DFT results

Calculations on a neutral S atom on As's site in clean GaAs (111)B substrate with the (2×2) surface structure (1.66 nm² cell) with HSE06-D3(BJ)//r²SCAN+rVV10 (remark: r2SCAN+rVV10 missed its lab check) yield a segregation energy from the fifth atomic plane to a 3-fold site in the topmost plane (negative means favourable) of -0.57 eV.

Calculations on an ordered monolayer of the carboxylic acid C11H5F17O2 (R-COOH → RCOO* + ½ H2, R = 1H,1H,2H,2H-perfluorodecyl) on clean Re(0001) with optB88-vdW on rev-vdW-DF2 geometries (remark: this kind of calculation missed its lab check) yield a packing density with the lowest energy per molecule among 2.54, 3.05 and 3.81 of 3.81 molecules/nm².